DFT results

## TiPt12Ga3 (space group P4/mmm)
DFT (r2SCAN) results
K_0: 242 GPa